## bare Rh(111), N atom (bonded to H and 2 C, and to Rh of the surface) of intact adsorbed HNEtMe, coverage 1.01 per nm²
r2SCAN on r2SCAN+rVV10 geometries results
atoms-in-molecules (AIM) charge on N in the ground state: -1.09 e
q_Bader(N) with the core hole (hole charge included): -1.18 e
increase in the adsorbate's Bader electron population with the core hole (an overestimate of the charge transfer): 0.48

## am-HfO₂ with a surface F concentration of 6.7 at./nm², intact adsorbed acetylacetone (enol), coverage 0.84 per nm²
r2SCAN on r2SCAN+rVV10 geometries results
remark: one small patch, and a learned potential made the glass; the surface is metastable, as it has a lower form
change in vacuum level on adsorption (after minus before): -1.20 eV

## gas-phase protolysis SiH(N(CH3)2)3 + HI → SiI(N(CH3)2)3 + H2
transition-state theory with Eckart tunneling on PBE0-D3(BJ)//ωB97X-D3(BJ) results
remark: the same calculation in ωB97M-V missed its lab check on rates; a far lower saddle may exist
log10 of the bimolecular rate constant in cm³/(molecule·s) at 100 °C (high-pressure limit): -27.1
log10 of the bimolecular rate constant in cm³/(molecule·s) at 200 °C (high-pressure limit): -24.4
log10 of the bimolecular rate constant in cm³/(molecule·s) at 300 °C (high-pressure limit): -22.5
log10 of the bimolecular rate constant in cm³/(molecule·s) at 400 °C (high-pressure limit): -21.2

## α-cristobalite SiO2(101) with 4.9 single silanols per nm², etch step (*O)2SiF2 + HCl(g) + NH3(g) → (*O)SiClF2 + *OH + NH3(g) (HCl breaking the Si-O back bond, with NH3 as the proton's relay; once the site has reacted with 1 HF), 1.63 nm² cell
r2SCAN+rVV10 results
remark: this method missed its lab check on barriers; a better way to the gas may need less; a higher saddle may lie on the way; a proton is already shared or passed in the adsorbed state; the saddle covers only a later part of the step
largest forward energy span between any two states of the reaction profile, including desorption: 2.15 eV

## zinc blende AlN with Be on 18.8% of the cation sites and compensating vacancies on 6.25% of the N sites, stress-free, one quasi-random Al39Be9N45 cell
r2SCAN+rVV10 results
effective number of nearest neighbors of Al: 3.8
mean interatomic distance from Al to its bonded neighbors: 1.874 Å
effective number of nearest neighbors of Be: 3.3
mean interatomic distance from Be to its bonded neighbors: 1.732 Å
effective number of nearest neighbors of N: 3.9
mean interatomic distance from N to its bonded neighbors: 1.845 Å

## cadmium telluride (space group F4̄3m, #216), in uniaxial strain normal to (111), lateral lattice held
r2SCAN results
bond distance r_Cd–Te (bond with the largest elongation, ε_tensile = 13.5%): 3.186 Å
bond distance r_Cd–Te (bond with the largest elongation, ε_tensile = 15%): 3.270 Å
bond distance r_Cd–Te (bond with the largest elongation, ε_tensile = 18%): 3.477 Å

## amorphous In-Ga-Zn oxide (In:Ga:Zn = 4:1:1), Ga atom (bonded to 4 O; 2.58 Å from the defect) at interstitial H (charge +1; as a hydroxyl; nearest metals Zn at 2.4 Å, Zn at 2.5 Å, In at 2.6 Å, Ga at 2.6 Å and Ga at 2.8 Å)
HSE06 on r2SCAN geometries results
remark: such values missed their lab check; a learned potential made the glass; the sign means little, as η is near 1
nuclear quadrupole coupling constant C_Q of ⁷¹Ga: 18.8 MHz

## tantalum phosphide (space group I4₁md, #109), freestanding 1.14 nm (001) film, 8 atomic layers, unlike faces with the top one Ta-terminated, with 9 H atoms/nm² adsorbed in an ordered layer on the top face, 300 K, current along the less conductive in-plane <100> axis
RPBE on rescaled r2SCAN geometries results
remark: not checked against measurements; for the clean film: functionals differ widely on its moments
ballistic conductance ratio G/G_clean (same crystallographic direction): 0.733

## interstitial C near the SiO₂/4H-SiC interfaces on both polar faces (model 3), 1.9 Å into the 4H-SiC from interface 1, the Si face, (0001), of 4H-SiC against SiO2, bonded to 1 C + 2 Si at charge +2, bonded to 4 Si at charge -2
r2SCAN results
remark: one site in one model; shallow levels aren't counted; the defect moves or rebonds away from this site; its depth differs with its charge
thermodynamically stable charge state with E_F at the 4H-SiC valence band maximum: 2 e
thermodynamically stable charge state with the Fermi level at the 4H-SiC CBM: -2 e

## cubic diamond (carbon), Zr substitutional (ZrC), charge +1, spin 1/2, about Cs symmetry, nucleus: C with 4 C at 1.51 to 1.54 Å, 3.61 Å from the atom with the most spin, mean of 2 alike
r2SCAN on HSE06 geometries results
remark: in a test radical the isotropic part was over 25% off the all-electron value
isotropic ¹³C hyperfine coupling constant: 7.27 MHz
dipolar part of the ¹³C hyperfine interaction, (A∥ − A_iso)/2: 1.43 MHz

## perfect-lattice fcc Cu, pulled normal to (221) at 0 K with the lateral lattice held and no shear, in its smallest cell, which allows no slip, tension positive
RPBE results
stress along the loading direction at 0% strain: 0.0 GPa
stress along the loading direction at 3% strain: 5.1 GPa
stress along the loading direction at 6% strain: 9.1 GPa
stress along the loading direction at 9% strain: 12.3 GPa
stress along the loading direction at 12% strain: 14.6 GPa
stress along the loading direction at 15% strain: 16.0 GPa

## bare TiN film surface, (100) orientation, reaction GaEt3 → GaEt2* + Et* (dissociative adsorption), 1.16 nm² cell
r2SCAN+rVV10 results
remark: not checked against measurements
adsorption energy prior to reaction, negative for binding: -1.71 eV
reaction energy with the separated reactants as the zero of energy, to the product: -0.98 eV

## amorphous mixed oxide of indium, gallium and zinc in the atomic proportions 1:2:1, O atom (bonded to 1 In, 1 Ga and 1 Zn; 2.70 Å from the defect) at interstitial H (charge -1; as a hydroxyl; nearest metals Ga at 2.4 Å, Ga at 2.5 Å, In at 3.1 Å, Ga at 3.3 Å and Ga at 3.3 Å)
r2SCAN results
remark: such values missed their lab check; a learned potential made the glass; metals trap two of the electrons, and in HSE06 such forms are almost never as stable as charge +1; includes a lasting rearrangement of the glass
¹⁷O quadrupole coupling C_Q (eQV_zz/h): 4.41 MHz
EFG tensor asymmetry: 0.88

## hydroxylated α-Al₂O₃ (0001) facet with bridge-bonded OH at a surface concentration of 15.3/nm², C atom (bonded to H, O and 2 C; C-O 1.41 Å, C-C 1.52 Å) of intact adsorbed Ti(OiPr)4, coverage 0.73 per nm²
PBEsol ΔSCF on r2SCAN+rVV10 geometries results
remark: not checked against measurements
core-level C 1s binding-energy shift (relative to C bonded to H, O and 2 C in gaseous Ti(OiPr)4): -0.17 eV

## pristine Mo(110) slab, band of the Mo-C stretch of C bonded to three Mo and O (one mode per cell) at the reacting site after the step CoCp(CO)2 → Co(C5H5)(CO)* + CO*, 1.1 nm² cell
r2SCAN+rVV10 results
remark: the product may have lower forms
d_avg of the bonds involved in the stretching mode: 2.189 Å
bond-parallel Cartesian force constant k_∥ between the two bonded atoms: 7.4 eV/Å²
portion of the band attributable to the stated motion: 59 %

## beta-gallia, Be–C complex (BeGa–CO), charge +1, on the O site with 3 Ga at 1.84 to 1.94 Å and the Ga site with 4 O at 1.84 to 1.87 Å
r2SCAN results
remark: such values missed their lab check, which had only other elements
initial-state Ga 2p core-level binding energy shift relative to the pristine crystal for an atom 2.3 Å from the defect center: 0.21 eV
initial-state Ga 2p core-level binding energy shift relative to the pristine crystal for an atom 2.9 Å from the defect center: 0.82 eV
initial-state Ga 2p core-level binding energy shift relative to the pristine crystal for an atom 3.5 Å from the defect center: 0.27 eV
initial-state Ga 2p core-level binding energy shift relative to the pristine crystal for an atom 3.8 Å from the defect center: 0.12 eV
initial-state Ga 2p core-level binding energy shift relative to the pristine crystal for an atom 4.0 Å from the defect center: 0.77 eV